## OH-covered amorphous HfO2 (6.7 nm⁻²) whose OH was then replaced by Br at 3.3 nm⁻², recoil ejection of Hf from the surface, kick along the outward normal to the Hf atom, which has 5 Hf-O and 2 Hf-Br bonds to the surface and lies 3.55 Å below the highest atom, 1.19 nm² cell at 0 K, one trajectory after a recoil of 22.43 eV, the departing fragment being the kicked atoms with any ligands that hung on them, less any that have broken away
r2SCAN molecular dynamics results
remark: may be off, as the trajectory didn't conserve energy well; a learned potential made the glass
drag-back force on the escaping fragment at 11.8 fs: 7.78 eV/Å
drag-back force on the escaping fragment at 22.3 fs: 8.05 eV/Å
drag-back force on the escaping fragment at 35.8 fs: 5.17 eV/Å
drag-back force on the escaping fragment at 49.3 fs: 3.08 eV/Å
drag-back force on the escaping fragment at 64.64 fs: 1.27 eV/Å
drag-back force on the escaping fragment at 80.17 fs: 4.25 eV/Å